DFT results

formula	theory	remark	energy of substitutional Ag relative to the lowest-energy Ag configuration there [eV]	energy of the Ag–vacancy complex on Mo sites above the most stable Ag configuration there [eV]
Ag diffusion along the Σ3 (112)[1-10] symmetric tilt grain boundary in bcc Mo	GGA-PBEsol	the same calculation in r2SCAN missed its lab check	0.00	2.30